At the PBE+U level, Sr3MnRhO6 (C2/c) shows a magnetization M of 0.00 μB per atom.

According to PBE+U, orthorhombic CrMg₂NO₆ (Cmcm, no. 63) has a magnetization M of 0.00 μB per atom.

At the GGA-PBE level, Ca2VGeO6 (P4/mmm) shows a magnetization M of 0.10 μB per atom.

At the PBE0 level, monoclinic LiMnO₂ (lithium manganese(III) oxide) (P2/c, no. 13) shows a magnetization M of 0.00 μB per atom.

At the PW91 level, orthorhombic NiPdCoRu (Pmmm, no. 47) shows a magnetization M of 1.00 μB per atom.

According to r²SCAN, a free-standing 2D crystal of VTe₂ (vanadium ditelluride) (remark: doubtful) has a magnetization M of 0.44 μB per atom.

At the GGA-PBE level, B2 ZnEr (remark: not the ground state) shows a magnetization M of 1.20 μB per atom.

At the r²SCAN level, rhombohedral Ti₂NiCoO₆ (R3, no. 146) (remark: not the ground state) shows a magnetization M of 0.50 μB per atom.

When Co (close-packed cubic, Fm-3m) at ambient pressure is measured, the saturation moment per atom is 1.7 μB. At the r²SCAN level, fcc cobalt (at 20 GPa) (remark: doubtful) shows a magnetization M of 1.78 μB per atom.

As measured, NiPt (disordered, Fm-3m) has a saturation moment per atom of 0.25 μB (disordered, vibrating sample magnetometer). According to WC, L10 NiPt (P4/mmm) has a magnetization M of 0.49 μB per atom.

At the GGA-PBE level, monoclinic ZnMnS₂ (Cm, no. 8) (biaxial ε∥ = +0.5%, (001) plane) shows a magnetization M of 0.00 μB per atom.

At the GGA-PBEsol level, a free-standing 2D crystal of CoC₂N₂S₂ (+1.5% in-plane uniaxial strain perpendicular to the shortest lattice vector) shows a magnetization M of 0.14 μB per atom.

According to rev-vdW-DF2, orthorhombic Al₂FeLa₃O₉ (Cmmm, no. 65) (biaxial ε∥ = +3%, (001) plane) has a magnetization M of 0.25 μB per atom.

According to GGA-PBE, Cr3PdSi6 (C2/m) has a magnetization M of 0.00 μB per atom.

According to GGA-PBE, cubic GaFe₃ (Fm3̄m, no. 225) (using the Fe₃Si cell parameters) has a magnetization M of 1.45 μB per atom.

According to GGA-PBE, tetragonal Ni₄PtPd₂Fe (P4mm, no. 99) (uniaxial [001] strain of +2.25%) has a magnetization M of 0.82 μB per atom.